Calculated properties

PBEsol on r2SCAN+rVV10 geometries gives a vacuum-separated HfO2 (101) slab containing 5 cation planes and constructed from the tetragonal structure (space group P42/nmc) (symmetry-constrained bare slab at +3% biaxial strain, indexed to a 3.6 × 3.6 × 5.2 Å cell) (remark: not checked against measurements) an E_bulk(parent crystal, same strain) − E_bulk(monoclinic P21/c, unstrained) of 173.2 meV per cation.